First-principles data

[HSE06 hybrid DFT] FeAl (iron monoaluminide) (space group Imma), (110) surface plane, 9.6 Å film: work function = 4.38 eV
[TASK] Mg3Y3Ir2Au, (10-10) film, about 13 Å thick (on the ordered crystal's own axes): work function = 2.45 eV